Simulation summary

Q: What does HSE06 give for the Te_{O} defect in monoclinic zirconia (charge -1, spin 1/2, on the O site with 3 Zr at a mean 2.09 Å, about C1 symmetry, nucleus: O with 4 Zr at 2.14 to 2.23 Å, 2.14 Å from the atom with the most spin)?
A: The isotropic hyperfine parameter a for ¹⁷O is 1.73 MHz, the axial component of the ¹⁷O hyperfine tensor, (A∥ − A_iso)/2 is -3.17 MHz, the electric quadrupole interaction constant eQV_zz/h of O-17 is -0.96 MHz, the asymmetry of the EFG tensor is 0.76, the Voronoi spin population of the atom is 0.039 electrons and the local p-channel spin population (PAW-sphere projection) is 0.003 electrons.

Task: estimate the DD-PBE0 on HSE06 geometries result for Ge_{La}-Si_{La} in A-type lanthanum oxide (charge -1, spin 1/2, about C1 symmetry, nucleus: O with 1 Ge at 1.91 Å and 3 La at 2.42 to 2.50 Å, 1.91 Å from the atom with the most spin) (remark: this charge is never the stable one).
Answer: isotropic hyperfine parameter a for ¹⁷O -4.17 MHz, axial component of the ¹⁷O hyperfine tensor, (A∥ − A_iso)/2 -7.67 MHz, electric quadrupole interaction constant eQV_zz/h of O-17 -3.04 MHz and Voronoi spin population of the atom 0.057 electrons

Q: What does r2SCAN on HSE06 geometries give for Si_{Hf}-O_{i} in HZO [Pc] (polar orthorhombic phase, Hf and Zr in alternate (001) planes, charge +1, spin 1/2, about C1 symmetry, nucleus: O with 2 Zr at 2.11 to 2.29 Å and 2 Hf at 2.16 to 2.27 Å, 3.51 Å from the atom with the most spin) (remark: this charge is never the stable one; in a test radical the isotropic part was over 25% off the all-electron value)?
A: The isotropic hyperfine parameter a for ¹⁷O is -9.49 MHz and the axial component of the ¹⁷O hyperfine tensor, (A∥ − A_iso)/2 is -6.19 MHz.

Q: What does r2SCAN on HSE06 geometries give for Cu_{Zn}-Ga_{Zn} in zinc oxide (charge +1, spin 1/2, about C1 symmetry, nucleus: O with 4 Zn at 1.97 to 1.98 Å, 4.97 Å from the atom with the most spin) (remark: in a test radical the isotropic part was over 25% off the all-electron value)?
A: The isotropic hyperfine parameter a for ¹⁷O is -2.06 MHz and the axial component of the ¹⁷O hyperfine tensor, (A∥ − A_iso)/2 is -1.15 MHz.